Calculated properties

4H-SiC (space group P63mc), C on Si's site next to vanadium (V, which isn't a vacancy) on Si's site, in its lowest form at each charge by DD-r2SCAN (remark: not checked against measurements) → lowest eigenvalue of the elastic dipole tensor in charge state 0 (positive for lattice expansion) -12.8 eV, intermediate eigenvalue of the elastic dipole tensor in charge state 0 (positive for lattice expansion) -9.8 eV, maximum eigenvalue of the elastic dipole tensor Pij for q = 0 (positive = expansive) -5.1 eV
silicon (Si), sulfur–vacancy pair, in its lowest form at each charge by DD-r2SCAN → lowest principal value of the defect elastic dipole, q = +1, Fermi energy at the valence-band maximum (expansion positive) -23.0 eV, intermediate principal value of the force dipole tensor (elastic dipole, positive for dilation of the crystal) in the +1 charge state, EF at the valence band top -6.5 eV, maximum principal elastic dipole, charge +1, EF − E_VBM = 0 (positive for expansion) 2.5 eV
monoclinic HfO2 (space group P21/c), S on O's site next to a vacancy of O, in its lowest form at each charge by HSE (remark: the supercell may bias an open shell's anisotropy; not checked against measurements) → lowest principal value of the defect elastic dipole, q = +1, Fermi energy at the valence-band maximum (expansion positive) -2.3 eV, intermediate principal value of the force dipole tensor (elastic dipole, positive for dilation of the crystal) in the +1 charge state, EF at the valence band top 7.7 eV, maximum principal elastic dipole, charge +1, EF − E_VBM = 0 (positive for expansion) 13.0 eV
rutile SnO2 (space group P42/mnm), Ga on Sn's site next to In on Sn's site, in its lowest form at each charge by DD-r2SCAN (remark: the supercell may bias an open shell's anisotropy; not checked against measurements) → lowest principal value of the defect elastic dipole, q = -1, Fermi energy at the valence-band maximum (expansion positive) -1.6 eV, intermediate principal value of the force dipole tensor (elastic dipole, positive for dilation of the crystal) in the -1 charge state, EF at the valence band top -0.3 eV, maximum principal elastic dipole, charge -1, EF − E_VBM = 0 (positive for expansion) 5.8 eV
α-alumina (space group R-3c, No. 167), complex formed by a germanium atom occupying an aluminum lattice site and the oxygen self-interstitial, in its lowest form at each charge by HSE (remark: not checked against measurements) → lowest principal value of the defect elastic dipole, q = -1, Fermi energy at the valence-band maximum (expansion positive) 6.4 eV, intermediate principal value of the force dipole tensor (elastic dipole, positive for dilation of the crystal) in the -1 charge state, EF at the valence band top 20.9 eV, maximum principal elastic dipole, charge -1, EF − E_VBM = 0 (positive for expansion) 23.6 eV
HZO (HfZrO4) (space group Pc, No. 7), complex formed by a scandium atom occupying a hafnium lattice site and an yttrium atom occupying a hafnium lattice site, an ordered alloy, in its lowest form at each charge by r²SCAN (remark: the pair may not be bound; not checked against measurements) → lowest principal value of the defect elastic dipole, q = -2, Fermi energy at the valence-band maximum (expansion positive) 6.2 eV, intermediate principal value of the force dipole tensor (elastic dipole, positive for dilation of the crystal) in the -2 charge state, EF at the valence band top 13.2 eV, maximum principal elastic dipole, charge -2, EF − E_VBM = 0 (positive for expansion) 16.5 eV
monoclinic zirconia, complex formed by a niobium atom occupying a zirconium lattice site and a silicon atom occupying a zirconium lattice site, in its lowest form at each charge by r²SCAN (remark: the supercell may bias an open shell's anisotropy; not checked against measurements) → lowest eigenvalue of the elastic dipole tensor in charge state 0 (positive for lattice expansion) -22.3 eV, intermediate eigenvalue of the elastic dipole tensor in charge state 0 (positive for lattice expansion) 3.2 eV, maximum eigenvalue of the elastic dipole tensor Pij for q = 0 (positive = expansive) 4.7 eV
alpha-quartz silica (space group P3_221, No. 154), complex formed by a carbon atom occupying an oxygen lattice site and a lithium interstitial defect, in its lowest form at each charge by HSE (remark: the supercell may bias an open shell's anisotropy; not checked against measurements) → lowest eigenvalue of the elastic dipole tensor in charge state 0 (positive for lattice expansion) -3.1 eV, intermediate eigenvalue of the elastic dipole tensor in charge state 0 (positive for lattice expansion) 3.6 eV, maximum eigenvalue of the elastic dipole tensor Pij for q = 0 (positive = expansive) 5.6 eV
rhombohedral LaAlO3 (space group R-3c), N on O's site next to N on O's site, in its lowest form at each charge by DD-r2SCAN (remark: rough, as the host's stress is far from linear; the supercell may bias an open shell's anisotropy; not checked against measurements) → lowest principal value of the defect elastic dipole, q = +2, Fermi energy at the valence-band maximum (expansion positive) 4.0 eV, intermediate principal value of the force dipole tensor (elastic dipole, positive for dilation of the crystal) in the +2 charge state, EF at the valence band top 16.2 eV, maximum principal elastic dipole, charge +2, EF − E_VBM = 0 (positive for expansion) 18.6 eV
β-Ga2O3 (space group C2/m), N on O's site next to Zr on Ga's site, in its lowest form at each charge by HSE (remark: the pair may not be bound; not checked against measurements) → lowest principal value of the defect elastic dipole, q = +2, Fermi energy at the valence-band maximum (expansion positive) -0.5 eV, intermediate principal value of the force dipole tensor (elastic dipole, positive for dilation of the crystal) in the +2 charge state, EF at the valence band top 16.5 eV, maximum principal elastic dipole, charge +2, EF − E_VBM = 0 (positive for expansion) 17.8 eV